1. solid Ru(C11H17)(C7H5F6) (C11H17 has SMILES CCc1c(C)c(C)[c-](C)c1C, C7H5F6 has SMILES C=C(C=C([CH2-])C(F)(F)F)C(F)(F)F), crystal of discrete molecules, P21, 2 f.u. per primitive cell: PBE0-D4//rev-vdW-DF2 (remark: the same calculation in rev-vdW-DF2 missed its lab check on differences between like compounds; melting and decomposition are ignored; this method overstates metal-organics' vapor pressures, on average over tenfold) log10 of the vapor pressure in Pa (25 °C) 1.4, log10 of the vapor pressure in Pa (75 °C) 3.5, log10 of the vapor pressure in Pa (125 °C) 5.0, log10 of the vapor pressure in Pa (175 °C) 6.2, sublimation temperature at a vapor pressure of 1 Torr 314 K
2. solid Cr(C8H11N)(CO)3 (C8H11N has SMILES CN(C)c1ccccc1), P-1 phase, molecular solid, 4 formula units in each primitive cell: r2SCAN-D4//rev-vdW-DF2 (remark: the same calculation in rev-vdW-DF2 missed its lab check on differences between like compounds; melting and decomposition are ignored; this method overstates metal-organics' vapor pressures, on average over tenfold) log10 of the vapor pressure in Pa (25 °C) -3.4, log10 of the vapor pressure in Pa (100 °C) 0.5, log10 of the vapor pressure in Pa (150 °C) 2.4, log10 of the vapor pressure in Pa (200 °C) 3.8, sublimation temperature at a vapor pressure of 1 Torr 415 K